* cubic In₂O₃, defect pair of Ga incorporated on the In sublattice and Mo incorporated on the In sublattice, charge +2, spin 1/2, on the In site with 6 O at a mean 2.19 Å and the In site with 6 O at a mean 2.19 Å, about C1 symmetry, nucleus: In with 6 O at 2.15 to 2.35 Å, 3.36 Å from the atom with the most spin: PBEsol on HSE06 geometries quadrupole coupling eQVzz/h of ¹¹⁵In 199 MHz, net spin on the atom (in its Voronoi cell) 0.004 electrons